compound	space group	system	theory	remark	result	experiment
LiSbS3	R3c	-	PET-OMAD-S (machine-learned potential)	without LO-TO splitting	highest zone-center phonon frequency 337 cm-1	-
Li4GaBSb2	R-3m	at 3 gigapascals	PBE	-	volume 16.1 Å³/atom	-
Hf4Ti2C3N3	Pm	under +6.75% shear between [001] and [010]	PBE	-	mean distance to the nearest neighbour 2.171 Å; shortest distance from C to its first shell of neighbours 2.109 Å; longest distance from C to its first shell of neighbours 2.344 Å	-
Fe3PtPd4Ni4	Pmm2	-	AM05	-	net magnetic moment 1.13 μB/atom	-
TiSnS4 (titanium tin sulfide)	P3m1	-	LDA	doubtful: the gap is so narrow that the bands may be inverted	hole mass (harmonic mean over directions) 0.703 m_e	-
rock-salt SmO	-	-	PBE	-	density of states within about 0.2 eV of the Fermi level 3.366 states/eV per atom; mean Fermi velocity 0.548 10⁵ m/s; spin polarisation near the Fermi level 95.71 %; largest spin moment on one atom 5.507 μB	-
In5Al3N4P4	P3m1	biaxial ε∥ = +3%, (0001) plane	PBE	-	volume 19.6 Å³/atom	-
CdZn2S3 (cadmium zinc sulfide)	I-4m2	-	PBE+D3(BJ)	-	calculated smallest direct gap 1.596 eV	-
Cs3AgS (cesium silver sulfide)	P6_3/mmc	-	r2SCAN	-	calculated band gap 1.88 eV	-
fluorite-type PtSn2	Fm-3m	-	r2SCAN	-	formation energy -0.47 eV/atom	-
Zr3W2Si3 (zirconium tungsten silicide)	P6_3/mcm	-	PBEsol	-	formation energy -0.71 eV/atom	-
Ca2TeSe	P4mm	P4mm order with 33% unlike pairs	PBE+D3(BJ)	-	formation energy -1.91 eV/atom	-
potassium hexabromoselenate(IV) (K2SeBr6)	Fm-3m	-	LDA	-	lattice constant a 10.09 Å; density 4.112 g/cm³; mean distance to the nearest neighbour 2.773 Å; shortest distance from Se to its first shell of neighbours 2.545 Å; longest distance from Se to its first shell of neighbours 2.545 Å	a = 10.36 Å (K2PtCl6 type)
SnSi5	Imm2	at 1 GPa	PBE0@PBE	-	calculated smallest direct gap 1.753 eV	-
Mg3ZnO4	Pm-3m	+2.25% shear strain between [001] and [110]	PBEsol	without LO-TO splitting	highest zone-center phonon frequency 517 cm-1	-
magnesium monoxide (MgO)	P6_3mc	-	HSE06	-	calculated smallest direct gap 5.060 eV	MgO (Fm-3m): band gap = 8.0 eV (probably optical gap)
WSnTe4 (tungsten tin telluride)	P3m1	-	rev-vdW-DF2	-	lattice constant a 3.753 Å; lattice constant c 14.02 Å; density 7.894 g/cm³; mean distance to the nearest neighbour 2.883 Å; shortest distance from Sn to its first shell of neighbours 2.990 Å; longest distance from Sn to its first shell of neighbours 2.995 Å	-
Mo2SSe3	-	sheet, +1% uniaxial strain in its plane, at right angles to a shortest lattice vector	PBEsol	doubtful	electron affinity 3.80 eV	-
CoPtB (cobalt platinum boride)	Ima2	using the CoNiB cell parameters	BLYP	-	density of states within about 0.2 eV of the Fermi level 0.775 states/eV per atom	-
wurtzite zinc monoxide	P6_3mc	-	LDA	-	shear modulus (Hill average) 41.06 GPa; Young's modulus (Hill average) 113.6 GPa; elastic constant C11 219.3 GPa; elastic constant C12 140.1 GPa; elastic constant C13 126.3 GPa	shear modulus = 45 GPa (wurtzite), Young's modulus = 122 GPa (hexagonal, 293 K, polycrystal average from single-crystal data), C11 = 209.7 GPa (single crystal), C12 = 120 GPa (zincite, single crystal, 298 K), C13 = 105.1 GPa (zincite, single crystal, 298 K)
lutetium disilicate (Lu2Si2O7)	C2/m	uniaxial strain ε = -1.2% along [100]	PBEsol	-	static dielectric constant 8.9	-
Cu-Ir-Al compound CuIrAl	Pmmm	-	PBE	-	lowest optical phonon at the zone centre (negative if imaginary) 85.66 cm⁻¹	-
Sc4InN5 (scandium indium nitride)	R-3m	-	SevenNet-l3i5+D3(BJ) (machine-learned potential)	-	bulk modulus 199 GPa	-
CdSnSTe	R3m	-	PET-OMat-S (machine-learned potential)	-	formation energy -0.35 eV/atom	-